r2SCAN+rVV10 run on ilmenite-type NdGaO3, stress-free, space group R-3 (remark: not checked against measurements; the ilmenite-type cell's phonons weren't tested) finished: avg. bond distance for Nd = 2.358 Å, Nd-site ECoN = 5.5, avg. bond distance for Ga = 2.020 Å, Ga-site ECoN = 5.9